DFT results

formula & space group & method & magnetization M [μB/atom] \\
\hline
Li2ScVSn2 & No. 164 & r2SCAN & 0.0 \\
Ga6P7H3 & No. 146 & r2SCAN & 0.0 \\